DFT results

Compound & Symmetry & Theory & Average volume per atom [A^3/atom] \\
\hline
GaIn5P3Sb3 & Pmm2 & TM & 29 \\
monoclinic HfTiS$_4$ & P2$_1$ & HSE06 & 19 \\